Hf3 Si2, (101) surface slab, roughly 8 Å in thickness, outermost Hf sites occupied by Zr by DFT-PBEsol => mean distance to the closest neighbouring atom 2.596 angstrom, separation of the outermost nuclei along the surface normal 7.160 angstrom, minimum distance d_min from a substitution site to any atom in the rest of the slab 2.622 angstrom
InP in P42/mnm, (001) surface, 10.4 Å film by DFT (r2SCAN) => conduction band minimum below the vacuum level 4.25 eV; vs observed: InP (F-43m): electron affinity = 4.4 eV (300 K)
Au1 Mg3 Pd2 Y3 in No. 189, (101̄0) surface, film thickness 6.4 Å by DFT (r2SCAN) => mean distance to the closest neighbouring atom 2.786 angstrom, geometric slab thickness excluding atomic radii 4.958 angstrom, shortest interatomic distance 2.716 angstrom
Pd2 Sn1 Ti2 in No. 166, (101̄1) surface, film thickness 7.4 Å by DFT-PBEsol => average DOS within approximately ±0.2 eV of the Fermi level 0.846 states/eV per atom, spin polarisation of the electronic states near the Fermi level 18.22 %, maximum atom-resolved spin moment 0.821 Bohr magnetons
Bi1 Ca2 Mn1 O6 in No. 12 by DFT (r2SCAN) (remark: not the ground state) => shortest interatomic distance 1.909 angstrom
Al3 Pd4 Ti1 in No. 166, (112̄0) surface, film thickness 8.7 Å by DFT (r2SCAN) => mean distance to the closest neighbouring atom 2.592 angstrom, geometric slab thickness excluding atomic radii 6.676 angstrom, shortest interatomic distance 2.546 angstrom
rhombohedral antimony in No. 166, point defect Au_Sb, with 6.25% gold by DFT (r2SCAN) => lattice parameter along the a axis 4.284 angstrom, lattice parameter c 11.23 angstrom, average bond length at the dopant site (6 nearest neighbors) 2.974 angstrom, ΔV_atom/V_atom -5.816 %
Li₂HfCl₆ (lithium hafnium chloride), point defect Br_Cl in a sheet, substitution level 1/24 by DFT-PBEsol => conduction band minimum below the vacuum level 3.80 eV
wolframite-type MgMoO4 in P2/c, (010) surface, 5.7 Å film by hybrid DFT (HSE06) => conduction band minimum below the vacuum level 3.38 eV
YB2C in Pbam, (100) surface, 13.4 Å film by hybrid DFT (HSE06) => theoretical electronic band gap 0.00 eV
Fe1 Si2 Ti2 in No. 12 by r2SCAN+rVV10 (remark: doubtful: it includes the strain energy of another functional's geometry) => heat of formation -0.67 eV atom⁻¹
Ag4 Au3 Mg2 in No. 12, (001) surface, film thickness 8.1 Å by HSE12s+SOC => average DOS within approximately ±0.2 eV of the Fermi level 0.302 states/eV per atom
B2Si2Ge2AsP in P-4 by PET-OMat-S (machine-learned potential) => average volume per atom 16.8 Å3/atom
Mn1 S3 Zr1 in No. 11, (100) surface, film thickness 13.9 Å by HLE17 => workfunction 6.39 eV
SnGe4 in I41/a, (101) surface, 9.9 Å film, hydrogen-capped by rMS-RPBEl (remark: doubtful: it includes the strain energy of another functional's geometry) => excess energy per unit surface area vs. the bulk and free H₂ molecules 0.409 J/m²
cubic Hf3N4 in I-43d, Ni substituting for Hf, 1 in 12 by DFT-PBEsol (remark: doubtful: the moment doesn't fit the electron count, so bands are partly filled on this k-mesh) => M_tot per cell 1.404 Bohr magnetons, maximum atom-resolved spin moment 0.693 Bohr magnetons